Computed values

Calculations on CrWB₈ [P2/m] (1/1 SL) with PET-OMat-S (machine-learned potential) yield a cell volume per atom of 8.1 Å3/atom.
With PET-OMat-S (machine-learned potential), we obtain for TiGeO4 [P21] (2 + 2 superlattice) a cell volume per atom of 19.6 Å3/atom.